compound; system; theory; remark; thermochemical threshold energy at 0 K [eV]
gas-phase ion-pair formation e⁻ + SeH(NHtBu) → SeH⁻ + NHtBu⁺ (rearranged) + e⁻; -; CCSD(T)//ωB97X-D3(BJ); not checked against measurements; 5.16
gas-phase dissociative ionization e⁻ + SiCl3(iPr-amd) → SiCl3⁺ + iPr-amd + 2 e⁻; iPr-amd: N,N'-diisopropylacetamidinato; PBE0-D3(BJ)//ωB97X-D3(BJ); not checked against measurements; 12.09